Calculated properties

Si dangling bond back-bonded to two Si and one O near the Al₂O₃/Si(001) interface (0.6 Å into the Si from interface 2, the lower (001) face of Si against Al2O3, total charge 0, reaction: Si-H + H′2 → Si-H′ + HH′) was studied in HSE06 (remark: one path at one site in one model; this method missed its lab check), where its reactant-state energy measured from the neutral passivated site and a gas-phase H₂ molecule at infinite separation equals 0.25 eV, its energy at the top of the reaction barrier, taking the isolated uncharged passivated site plus H₂ in vacuum as zero equals 2.29 eV and its EFS relative to isolated neutral passivated site + H₂(g) equals 0.23 eV.
Within HSE06+D3(BJ), a terminal O atom attached to only one Al near the a-Al₂O₃/monolayer WSe₂ heterointerface (1.1 Å into the amorphous Al2O3 from interface 2, total charge 0, reaction: O-H + H′2 → O-H′ + HH′) (remark: one path at one site in one model; not checked against measurements) is found to have a reactant-state energy measured from the neutral passivated site and a gas-phase H₂ molecule at infinite separation of -0.13 eV, an energy at the top of the reaction barrier, taking the isolated uncharged passivated site plus H₂ in vacuum as zero of 1.65 eV and an EFS relative to isolated neutral passivated site + H₂(g) of -0.13 eV.